Computed values

| Formula | Space group | Theory | Remark | Total magnetic moment per atom [μB/atom] |
|---|---|---|---|---|
| terbium manganese gallium germanide TbMn<sub>6</sub>GaGe<sub>5</sub> | #187 | r2SCAN | 4f moments left out | 0.00 |